Computed values

| Crystal | Symmetry | System | Method | Remark | Result |
|---|---|---|---|---|---|
| fluorinated (001) surface of monoclinic HfO₂ with a bridging F coverage of 7.6 nm⁻² | - | surface Hf atom (bonded to 4 O and 2 F, and to O of the adsorbate; 0.9 Å below the adsorbate-free surface's top heavy atom) beside intact adsorbed MoO2Cl2, adsorbate coverage of 0.95 per nm² | r2SCAN on r2SCAN+rVV10 geometries | one of several forms of this termination; the surface is metastable, as it has a lower form; partly dissociated, with a bond stretched by over 18% | ground-state q_Bader(Hf) 2.68 e; final-state partial charge on Hf from Bader analysis, including the charge of the core hole 2.86 e |
| clean (100) surface of silicon with p(2×2) ordering of buckled dimers | - | Ge atom (in Cl2Ge; bonded to 2 Cl, and to Si of the surface) of reacted GeCl4 (split into Cl2Ge (on Si) and 2 × Cl (on Si)), adsorbate coverage of 0.85 per nm² | HSE06 ΔSCF on r2SCAN+rVV10 geometries | not checked against measurements; a 3p hole stands in for the 3d one; other products may be lower; less sure, as electrons probably drifted into a level that the hole pulls down | Ge 3d5/2 CLS relative to Ge coordinated to 4 Cl in an isolated GeCl₄ molecule -3.55 eV |
| gaseous Ge2H6⁻ | - | doublet, anion of: digermane | ωB97X-D3(BJ) | the ion is at best metastable | net atomic charge on the central Ge from Hirshfeld population analysis -0.10 e; lowest Hirshfeld charge on a terminal H atom bonded to the central Ge -0.15 e; max q_Hirshfeld(terminal H on central Ge) -0.12 e; Hirshfeld charge on the germyl ligand -0.50 e; Hirshfeld spin population on the central Ge atom 0.36; lowest net Hirshfeld spin on a single-atom hydrogen ligand of the germanium center 0.01 |
| gas-phase reaction Ca(acac)2 + H2O → Ca(OH)(acac) + Hacac | - | acac: acetylacetonato | PBE0-D3(BJ) | not checked against measurements | ΔH_298K for the reaction 124.8 kJ/mol; ΔS of reaction at T = 298 K and p = 1 bar 51 J/(mol K) |
| Cu (111), bare | - | tricarbonyl(trimethylenemethane)ruthenium adsorbed on a full inhibitor layer of pyridine (bound by pyridine → C5H4N* + ½ H2; 4.7 per nm²), less one molecule per cell,, A = 1.48 nm², P = 10 Pa | transition-state theory on r2SCAN+rVV10 | not checked against measurements; with estimated vibrations | log10 of the fractional coverage of physisorbed or chemisorbed intact molecules in equilibrium with the gas at 250 °C, not counting reactions -8.8 |
| amorphous sp²-bonded BN | - | one NH3 molecule, at one cell's lowest site, centred 2.07 Å from the nearest atom of the undisturbed glass, closest contact N to B 1.62 Å, at rest | r2SCAN+rVV10 | the glass is a bond-switching model; for the intact gas, which may also react with the glass | highest harmonic normal-mode frequency of the gas species with the glass network fixed 3410 cm⁻¹; 2nd highest harmonic eigenfrequency of the guest with the glass immobilised 3320 cm⁻¹; harmonic vibrational frequency of the guest's 3rd highest mode with the glass atoms frozen 3240 cm⁻¹; guest harm. vib. freq. (4th highest, glass fixed) 1640 cm⁻¹; guest harm. vib. freq. (5th highest, glass fixed) 1580 cm⁻¹; guest harm. vib. freq. (6th highest, glass fixed) 1380 cm⁻¹ |
| rearranged OH-terminated amorphous SiO₂ after adsorption of 5.5 HCl/nm² | - | removal of one surface atom as H2O(g), surface unit cell of 1.45 nm² | rev-vdW-DF2//r2SCAN+rVV10 | not checked against measurements; a rebuilt layer, which a real surface needn't reach; an upper bound; one patch of a glass that a learned potential made | lowest removal energy found among the sites, with any ligands supplied by the surface 0.81 eV |
| GaAs | - | Hᵢ, [defect] = 1×10²⁰ cm⁻³, q = -1, ignoring scattering from mobile carriers | PBEsol (partly with r2SCAN force constants) + T-matrix and Boltzmann transport | the same calculation in r2SCAN missed its lab check on dopants that give free carriers; the defect's scattering is probably a little low; from a small supercell, whose images affect the defect strongly | reduction in lattice thermal conductivity at room temperature 44 %; defect-induced thermal resistivity at room temperature 22 m K/kW |
| free pair of neutral xenon and tungsten atoms | - | lowest state found, E(AB) − E(A) − E(B) | scalar-relativistic MP2 | not checked against measurements; lacks spin-orbit coupling, which matters here; less sure, as one determinant describes the pair poorly | interaction energy ΔE_int at 2.2 Å 2.981 eV |
| RhAl | Pm3̄m | free-standing 0.63 nm thick (110) film, number of atomic layers: 3, T: 300 K, transport axis: [001] | PBEsol on rescaled r2SCAN geometries | not checked against measurements | width-normalised ballistic conductance for a chemical potential shift of -0.2 eV 6.08 G₀/nm; width-normalised ballistic conductance for a chemical potential shift of -0.1 eV 6.73 G₀/nm; width-normalised ballistic conductance for a chemical potential shift of +0.1 eV 7.08 G₀/nm; width-normalised ballistic conductance for a chemical potential shift of +0.2 eV 7.29 G₀/nm |
| Gd-doped polar orthorhombic Hf₀.₅Zr₀.₅O₂ (Pca2₁) with Gd on 12.5% of cation sites and charge-compensating vacancies on 3.12% of O sites | - | (111) layer biaxially strained by -2%, one Hf₁₄Zr₁₄Gd₄O₆₂ quasirandom cell, no configurational averaging | HSE06 on r2SCAN+rVV10 geometries | not checked against measurements; 4f levels left out | calculated energy gap (counting any defect levels) 5.31 eV |
| WCl₆/(2×2)-O/Ir(111) with a quarter monolayer of fcc-site O | - | undissociated, 0.98 molecules/nm² | rev-vdW-DF2 | not checked against measurements; partly dissociated, with a bond stretched by over 18%; at best metastable, as a reacted form is lower in r2SCAN+rVV10 | E_slab+ads − E_slab − E_ads,free -1.08 eV |
| gas-phase reaction SnHMe3 → SnMe3 + H | - | - | ωB97M(2)//PBE0-D3(BJ) | - | enthalpy of bond dissociation at 298 K 322.4 kJ/mol |
| CaNi₂As₂ | I4/mmm | at the r2SCAN equilibrium geometry | HSE06 | - | average carrier speed at the Fermi level 7.66 ×10⁵ m/s |
| low-density amorphous structure of InGaZnO₄ at 5.53 grams per cubic centimetre | - | Ga atom (bonded to 4 O; 3.37 Å from the defect) at an O vacancy (charge 0; the missing O was bonded to 1 In, 2 Ga and 1 Zn; nearest metals Ga at 1.7 Å, Zn at 1.8 Å, In at 2.4 Å, Ga at 2.5 Å and Ga at 3.4 Å) | LAK on r2SCAN geometries | such values missed their lab check; a learned potential made the glass; the sign means little, as η is near 1 | ⁷¹Ga QCC (C_Q) -9.4 MHz |
| layered hexagonal (held flat) Al0.75Sc0.25N with Mg on 2.08% of the cation sites and O on 2.08% of the anion sites | - | stress-free, one quasi-random Al35Sc12MgN47O cell | r2SCAN+rVV10 | - | average Bader charge of Al 2.52 e; average Bader charge of Sc 1.88 e; average Bader charge of Mg 1.71 e; average Bader charge of N -2.35 e; average Bader charge of O -1.65 e |
| Ta(NH₃)Br₄* dissociation to Ta(NH₂)Br₄* + H* over ε-TaN(101̄1) with N termination | - | - | harmonic transition-state theory on RPBE//rev-vdW-DF2 | a reactant or product has no intact minimum | log10 k_f(200 °C) in s⁻¹ 0.1; log10 k_f(300 °C) in s⁻¹ 2.4; log10 k_f(400 °C) in s⁻¹ 3.9 |
| O_i point defect near the interface of a-HfO₂ on a-InGaZn₄O₇ | - | 3.1 Å into the amorphous InGaZn4O7 from interface 1, bonded to 1 Ga + 1 In + 2 Zn at charge 0, bonded to 1 Ga + 1 In + 2 Zn at charge -2 | HSE06 | one site in one model; a metastable level; the glass itself may hold the carrier; includes a wider rearrangement of the stack; this method missed its lab check; includes rebonding | ΔQ between the relaxed geometries of charge states 0 and -1 6.5 amu^½ Å |
| Al adatom layer on Al-terminated Al₃Ta(110) | - | 1.4 nm² surface supercell | optB88-vdW//rev-vdW-DF2 | not checked against measurements | E_form per adsorbate (mean, 0.7 nm⁻², μ_Al = bulk Al) 0.22 eV; E_form per adsorbate (mean, 17.2 nm⁻², μ_Al = bulk Al) -0.03 eV |
| layer-ordered wurtzite AlN with dopants filling adjoining basal planes in succession (Mg on 12.5% and Zr on 12.5% of all cation sites) | - | fully relaxed Al₃₆Mg₆Zr₆N₄₈ supercell, single-domain | r2SCAN | not checked against measurements | C11 332 GPa; C12 119 GPa; C13 110 GPa; C33 316 GPa; C44 74 GPa |
| amorphous In-Ga-Zn-O (In:Ga:Zn = 2:1:2) | - | O atom (bonded to 2 In and 1 Zn; 3.37 Å from the defect) at an O vacancy (charge 0; the missing O was bonded to 3 In; nearest metals In at 1.8 Å, In at 1.9 Å, In at 2.5 Å, In at 3.2 Å and Zn at 3.5 Å) | r2SCAN | not checked against measurements; a learned potential made the glass; with the core hole its sign may differ | initial-state O 1s binding energy relative to the average for oxygen in the defect-free film -0.53 eV; ΔE_B(O 1s, initial state) with respect to the same site in the defect-free cell 0.06 eV |
| gaseous NiCl(NH2) | - | name: amidochloronickel | PBE0-D3(BJ)//ωB97X-D3(BJ) | the singlet is spin-contaminated, so the true gap is probably about twice this | E(singlet) − E(triplet) 0.48 eV |
| amorphous In-Ga-Zn-O (In:Ga:Zn = 2:1:1) | - | Zn atom (bonded to 4 O; 2.55 Å from the defect) at interstitial H (charge +1; as a hydroxyl; nearest metals Zn at 2.5 Å, In at 2.7 Å, In at 2.8 Å, In at 3.2 Å and In at 3.2 Å) | r2SCAN | not checked against measurements; a learned potential made the glass; without the cell's charged background, about 0.2 eV higher per unit of positive charge; with the core hole its sign may differ | initial-state Zn 1s binding energy relative to the average for zinc in the defect-free film 0.10 eV; ΔE_B(Zn 1s, initial state) with respect to the same site in the defect-free cell 0.10 eV |
| Σ33 (441)[1-10] symmetric tilt grain boundary in fcc Au | - | - | r2SCAN | - | minimum Au-Au distance 2.68 Å |